La2NiZnO6(11-20) surface (space group R-3, rhombohedral), t_film = 5.5 Å / DFT-PBEsol / surface energy γ 1.11 J m⁻²